| formula | symmetry | system | method | remark | result | lab value |
|---|---|---|---|---|---|---|
| (112̄0) Y₄Ag₂InGa surface | R3̄m | film thickness 12.8 Å | LDA | doubtful: it includes the strain energy of another functional's geometry | surface energy 1.21 J/m² | - |
| (100) Hf₂NiSi₂ surface | P4/mbm | film thickness 9.2 Å | PBEsol | - | surface energy 2.30 J/m² | - |
| (0001) Pd surface | R3̄m | film thickness 6.8 Å | MS1 | - | work function 5.23 eV | Pd (Fm-3m): work function 5.22 eV (polycrystal, photoelectric effect) |
| CoPd₃ | P6₃/mmc | - | MEAM (force field) | - | energy of mixing from Co and Pd in the P63/mmc structure -87.67 meV/atom | - |